DFT results

the gas-phase oxygen transfer Ir(acac) + N2O → IrO(acac) + N2, acac: acetylacetonate by PW6B95-D3(BJ)//ωB97X-D3(BJ) (remark: the same calculation in ωB97M-V missed its lab check on activation energies; strong spin-orbit coupling is left out) → enthalpic barrier at 298 K from infinitely separated reactants along the singlet reaction path -60.8 kJ mol⁻¹
the gas-phase reaction Zn(OiPr)2 + NH3 → Zn(NH2)(OiPr) + iPrOH by PBE0-D3(BJ) (remark: not checked against measurements; the saddle lies below the separated products; the reactants first form a complex; the barrier from the reactants' complex may be much higher) → single-step enthalpy barrier at 298 K from separated reactants -10.9 kJ mol⁻¹, entropy of activation at 298 K and 1 bar (elementary step, from separated reactants) -157 J/(mol K)
gas-phase reaction Al(CH3)3 + cyclo[NHSiH2NHSiH2] → Al(NHSiH2NHSiH2CH3)(CH3)2, second reactant: a molecular model of a silazane ring of two Si; surface modeled: silicon nitride by ωB97M-V//ωB97X-D3(BJ) (remark: not checked against measurements; a structure keeps a stray imaginary mode) → enthalpic barrier at 298 K from infinitely separated reactants along the singlet reaction path -30.9 kJ mol⁻¹
the gas-phase reaction Sn(OEt)2 → Sn(OH)(OEt) + C2H4 by ωB97M(2)//PBE0-D3(BJ) (remark: not checked against measurements) → ΔH^‡(298 K), single step 259.8 kJ mol⁻¹
gas-phase reaction B(iBu)Cl2 → BHCl2 + Me2C=CH2 by PBE0-D3(BJ) (remark: the same calculation in ωB97M-V missed its lab check; the saddle lies below the separated products) → ΔH^‡(298 K), single step 129.6 kJ mol⁻¹, activation entropy ΔS‡ at T = 298 K and p = 1 bar for a single step -19 J/(mol K)
gas-phase reaction Bi(NEtMe)3 + H2O → Bi(NEtMe)2(OH) + HNEtMe by PBE0-D3(BJ) (remark: not checked against measurements; the barrier from the reactants' complex may be much higher) → single-step enthalpy barrier at 298 K from separated reactants -6.0 kJ mol⁻¹, entropy of activation at 298 K and 1 bar (elementary step, from separated reactants) -155 J/(mol K)
gas-phase reaction TiCp2Cl2 + HF → TiCp2FCl + HCl by CCSD(T)//PBE0-D3(BJ) (remark: not checked against measurements; the barrier from the reactants' complex may be much higher) → single-step enthalpy barrier at 298 K from separated reactants 46.6 kJ mol⁻¹
gas-phase ligand exchange Ru(C2H5)Cp(CO)2 + Si2H6 → RuHCp(CO)2 + CH3CH2SiH2SiH3 by ωB97M-V//ωB97X-D3(BJ) (remark: not checked against measurements; part of the path wasn't followed, so the barrier may be higher) → enthalpic barrier at 298 K from infinitely separated reactants along the singlet reaction path 173.5 kJ mol⁻¹